First-principles data

Formula & Symmetry & Case & Functional & Remark & Electron effective mass [m0] \\
\hline
monoclinic Sn$_{2}$ZrS$_{3}$Se$_{3}$ & Cm, monoclinic & - & rev-vdW-DF2 & doubtful: the gap is so narrow that the bands may be inverted & 0.73 \\
V2MoO8 & - & sheet & r2SCAN+D3(BJ) & - & 1.00 \\
monoclinic Sn$_{3}$SiGe$_{2}$O$_{12}$ & P2, monoclinic & - & DFT (PBE) & - & 0.44 \\
Cs2ZnCl4 & P21/m & - & DFT (r2SCAN) & - & 0.45 \\
Pt$_{2}$TiTeSSe$_{4}$ & - & ultrathin sheet & DFT (r2SCAN) & doubtful: the gap is so narrow that the bands may be inverted & 0.22 \\
monoclinic Na$_{4}$K$_{4}$SiGe$_{3}$As$_{8}$ & C2, monoclinic & - & DFT-LDA & - & 0.13 \\
orthorhombic Al$_{3}$P$_{2}$As & Pmn2$_{1}$, orthorhombic & - & RPBE & doubtful & 0.33 \\
orthorhombic In$_{4}$S$_{3}$ & Pnnm, orthorhombic & - & r2SCAN+D4 & - & 0.18 \\
ScInN2 & R-3m & - & DFT (PBEsol) & - & 0.71 \\
rhombohedral PdBeF$_{6}$ & R-3, rhombohedral & - & DFT (PBE) & doubtful & 3.52 \\
monoclinic CdZn$_{3}$S$_{3}$Se & Cm, monoclinic & - & DFT (PBEsol) & - & 0.14 \\
orthorhombic PbI$_{2}$ & Cmce, orthorhombic & ultrathin sheet, 4 layers thick & rSCAN & - & 0.26 \\
orthorhombic BiSeI & Pnma, orthorhombic & - & GLLB-SC & - & 0.36 \\
Al4GeO8 & C2/m & - & DFT-LDA & - & 0.42 \\
orthorhombic RbCsO$_{2}$ & Imm2, orthorhombic & - & TPSS & - & 0.61 \\
tetragonal SnSrO$_{3}$ & - & - & rSCAN & - & 0.30 \\
trigonal SnSSe & P3m1, trigonal & ultrathin sheet, 2 layers thick & PBE+D3(BJ) & - & 0.34 \\
Na3Li2ReO6 & C2 & - & DFT (PBEsol) & - & 1.74 \\
monoclinic PtSnS$_{2}$Se$_{2}$ & Pm, monoclinic & - & PBE+D3(BJ) & doubtful: the gap is so narrow that the bands may be inverted & 0.65 \\
cubic Sr$_{3}$BaF$_{8}$ & Pm-3m, cubic & - & DFT (PBEsol) & - & 0.51 \\
brucite (MgH$_{2}$O$_{2}$) & - & - & rev-vdW-DF2 & - & 0.44 \\
GeBiSbTe4 & R3m & - & DFT-LDA & doubtful: the gap is so narrow that the bands may be inverted & 0.05 \\
Ba3SrTaNbO9 & P3m1 & - & DFT-LDA & doubtful & 0.86 \\
trigonal Re$_{2}$CaBaH$_{18}$ & P-3m1, trigonal & - & DFT-LDA & - & 1.59 \\
monoclinic Zn$_{2}$GeSiN$_{4}$ & Pc, monoclinic & - & GLLB-SC & - & 0.25 \\
monoclinic AlGa$_{2}$In$_{2}$P$_{5}$ & Cm, monoclinic & - & PBEsol+D3(BJ) & doubtful & 0.11 \\
Al2InGaP4 & P-42m & - & DFT (PBE) & - & 0.20 \\
monoclinic InNa$_{5}$Se$_{2}$S$_{2}$ & P2$_{1}$, monoclinic & - & DFT (PBE) & - & 0.25 \\
orthorhombic In$_{2}$TeSe & Pmn2$_{1}$, orthorhombic & ultrathin sheet, 2 layers thick & DFT-LDA & - & 0.13 \\
orthorhombic SnZr$_{2}$Sr$_{2}$BaO$_{9}$ & Cmmm, orthorhombic & - & DFT (PBE) & - & 0.52 \\
cubic TiZrSrBaO$_{6}$ & F-43m, cubic & - & DFT (PBEsol) & - & 0.61 \\
orthorhombic B$_{4}$Al$_{4}$P$_{6}$SbAs & Imm2, orthorhombic & - & DFT (r2SCAN) & doubtful: the gap is so narrow that the bands may be inverted & 0.51 \\